DFT results

Compound  Symmetry  System  Functional  Remark  ΔE$_{f}$ [eV]
Al$_{2}$Ga$_{6}$N$_{5}$P$_{3}$  Cm  neutral Ga self-interstitial (Ga$_{\mathrm{i}}$), 32-atom supercell, elemental reference states  BEEF-vdW  doubtful: it includes the strain energy of another functional's geometry  4.68
Al$_{4}$CuInO$_{8}$  F-43m  neutral vacant O site (Va$_{\mathrm{O}}$) (next to 3 Al and 1 Cu), 28-atom supercell, elemental reference states  HSE  doubtful: it includes the strain energy of another functional's geometry  5.19
Ti3InN2  P63/mmc  neutral Ti interstitial, 48-atom cell, from the pure elements  r2SCAN+D3(BJ)  -  6.42
Al$_{3}$PtTi$_{2}$  P6$_{3}$/mmc  neutral Al-on-Pt antisite (Al$_{\mathrm{Pt}}$), 36-atom supercell, elemental reference states  GGA-PBEsol  -  1.96